Within r²SCAN, Fe3Co [P2/m, monoclinic] is found to have a real part of the dielectric function at 633 nm of -2.5 and an imaginary permittivity ε″ at 633 nm of 19. Within r²SCAN, YAu4Si2 [Cmmm, orthorhombic] is found to have a plasma frequency of 5.59 eV, a square root of the mean-square Fermi velocity of 8.77 ×10⁵ m/s, a ρ_0λ product of 14.6 ×10⁻¹⁶ Ω m², a ħω_p,min of 5.13 eV, a ħω_p (max) of 5.81 eV and a product of bulk resistivity and mean free path (ρ_0λ) along the optimal axis of 13.7 ×10⁻¹⁶ Ω m². Within r²SCAN, Ba3Mn3N5 [P-1, triclinic] is found to have an elastic stiffness C45 of 4.5 GPa, an elastic stiffness C46 of -6.6 GPa and an elastic stiffness C56 of -0.4 GPa. Within r2SCAN+rVV10, Rb2AuTaTe4 [Fddd, orthorhombic] is found to have a minimum tantalum–tellurium bond distance d_min of 2.64 angstrom, a minimum gold–tellurium bond distance d_min of 2.74 angstrom and a minimum rubidium–tellurium bond distance d_min of 3.67 angstrom. Within r2SCAN+U, HfV2O6 [Cm, monoclinic] is found to have a net magnetic moment μ of 0.00 μB/atom. SrCa2SbN [P4/mmm, tetragonal] was studied in r²SCAN, where its mean atomic volume equals 24.5 Å³/atom. Within r²SCAN, PtAu2Zn3 [P4/mmm, tetragonal] is found to have an average partial charge on platinum by Bader partitioning of -0.74 e, an average partial charge on gold by Bader partitioning of -0.56 e and an average partial charge on zinc by Bader partitioning of 0.62 e. HfCo6P4 [P-6m2] was studied in r²SCAN, where its bulk modulus B equals 225 GPa. NH4Fe(HAsO4)2 [P-1, triclinic] was studied in r2SCAN+U, where its valence-band separation E_v1 − E_v2 within the VBM spin channel equals 0.00 eV. YbNi4As2 [P42/mnm, tetragonal] was studied in r²SCAN, where its occupied As 4s band center relative to the Fermi level equals -12.38 eV, its arsenic 4p occupation number per atom equals 3.8 and its occupied As 4p band center relative to the Fermi level equals -4.69 eV. Within r²SCAN, Dy3Sc2S7 [C2/m, monoclinic] is found to have a shear modulus G of 46.7 GPa, an elastic modulus of 119 GPa, a Poisson coefficient of 0.27, a calculated density of 5.25 g/cm^3, a bulk modulus B of 87.7 GPa and a universal elastic anisotropy index of 0.27. Mg2GaSi [P21/m, monoclinic] was studied in r²SCAN, where its V_zz(Ga) equals -2.25 ×10²¹ V/m², its η_Q(Ga) equals 0.32, its abs(C_Q) for Ga equals 9.30 MHz, its maximum gallium nuclear quadrupole resonance (NQR) frequency equals 4.73 MHz, its V_zz(Si) equals 0.95 ×10²¹ V/m² and its η_Q(Si) equals 0.97. Within r2SCAN+U+rVV10 shifted to the HSE06 gap, Rb2MnBr4 [I4/mmm, tetragonal] is found to have a refractive index for 589 nm light polarised normal to the c axis of 1.78 and a refractive index at 589 nm for light polarized along c of 1.77. Within r2SCAN shifted to the HSE06 gap, Rb2TiW3O12 [C2] is found to have a long-wavelength index of refraction of 2.09, a high-frequency dielectric constant of 4.37, a real refractive index (589 nm) of 2.17, a zero-frequency electronic birefringence Δn(0) of 0.118, a Δn(589 nm) of 0.138 and an Abbe no. of 20. Within r²SCAN, Y2CuSi3 [P6/mmm, hexagonal] is found to have an ε_2^inter(3 eV) of 11 and an ε_2^inter(5 eV) of 9.6. Within r²SCAN, SrScGa [P4/nmm, tetragonal] is found to have a worst-axis resistivity scaling figure of merit ρ_0 × λ of 700 ×10⁻¹⁶ Ω m². Nb3V8Sn [P3m1, trigonal] was studied in r²SCAN, where its tin 5p occupation number per atom equals 3.1 and its occupied Sn 5p band center relative to the Fermi level equals -3.54 eV. Cs3Tb3NpS8 [R-3m] was studied in r2SCAN+rVV10, where its mean atomic volume equals 30.6 Å³/atom. Within r²SCAN, C15b Laves phase CaMgNi4 is found to have a Curie point T_c of 192 K, a magnetic ordering temperature in the mean-field approximation of 231 K, a Weiss temperature of 231 K and an energy width of the spin-wave spectrum of 507 meV. Pu2NCl3 [Iba2, orthorhombic] was studied in r2SCAN+U, where its mean Bader basin volume V_Bader of Pu equals 20.7 Å³, its mean Bader basin volume V_Bader of N equals 14.6 Å³ and its mean Bader basin volume V_Bader of Cl equals 28.5 Å³. In3PuBr6 [P21/c, monoclinic] was studied in r2SCAN+U, where its site-resolved magnetic moment (Pu) equals 4.81 Bohr magnetons. Within r²SCAN, Pb4Ga4GeS12 [P-421c, tetragonal] is found to have an in-plane electron effective mass m*_ab of 2.6 mₑ and an electron effective mass m_e* along the c direction of 0.70 mₑ. Within r²SCAN, AgZnIn [P4/nmm, tetragonal] is found to have an average partial charge on silver by Bader partitioning of -0.49 e, an average partial charge on zinc by Bader partitioning of 0.18 e and an average partial charge on indium by Bader partitioning of 0.31 e. MgRh3O6 [P2/m] was studied in r²SCAN, where its minimum rhodium–oxygen bond distance d_min equals 1.86 angstrom and its minimum magnesium–oxygen bond distance d_min equals 2.13 angstrom. Within r2SCAN+rVV10, Sb-121 Moessbauer spectrometry of La6SbAs2Te3 [C2/m, monoclinic] is found to have a Sb isomer shift relative to InSb of 1.17 mm/s, an eQV_zz(Sb) of -0.89 mm/s, a V_zz(Sb) of 2.03 ×10²¹ V/m² and a η_Q(Sb) of 0.25. Sc2MoAg [P4/mmm, tetragonal] was studied in r²SCAN, where its mean atomic volume equals 19.1 Å³/atom. Within r2SCAN+rVV10 shifted to the HSE06 gap, SeI3 [C2/m, monoclinic] is found to have a calculated E_onset − E_g of 0.41 eV, a photon energy at which the direct absorption coefficient reaches 10 μm⁻¹ of 2.24 eV, an optical absorption coefficient for vertical transitions at a wavelength of 589 nm of 0.00 per μm and an ideal PCE at 0.5 μm absorber thickness (direct transitions only) of 15.4 %. LiNp2F8 [C2/m, monoclinic] was studied in HSE, where its calculated lowest direct bandgap equals 0.39 eV. Within r2SCAN+U shifted to the HSE06 gap, TiTaMoO6 [P-31c, trigonal] is found to have a calculated E_onset − E_g of 0.04 eV, a photon energy at which the direct absorption coefficient reaches 10 μm⁻¹ of 2.72 eV, an optical absorption coefficient for vertical transitions at a wavelength of 589 nm of 0.00 per μm and an ideal PCE at 0.5 μm absorber thickness (direct transitions only) of 12.8 %. TiNi2Zn [P4/mmm, tetragonal] was studied in r²SCAN, where its plasma frequency equals 4.63 eV, its square root of the mean-square Fermi velocity equals 3.75 ×10⁵ m/s, its ρ_0λ product equals 9.05 ×10⁻¹⁶ Ω m², its ħω_p,min equals 4.30 eV, its ħω_p (max) equals 4.79 eV and its product of bulk resistivity and mean free path (ρ_0λ) along the optimal axis equals 8.43 ×10⁻¹⁶ Ω m². La2MgNi3Sb4 [P-4m2, tetragonal] was studied in r²SCAN, where its antimony 5s occupation number per atom equals 1.6, its occupied Sb 5s band center relative to the Fermi level equals -10.19 eV, its antimony 5p occupation number per atom equals 3.7 and its occupied Sb 5p band center relative to the Fermi level equals -3.77 eV. Within r²SCAN, NbCu [Cmcm, orthorhombic] is found to have an ε_2^inter(3 eV) of 19 and an ε_2^inter(5 eV) of 9.1.